Computed values

ordered ZnTe0.25S0.25Se0.5 (P3m1, #156), superlattice, 1/1 stacking
functional: LDA
mean electron mass: 0.11 electron masses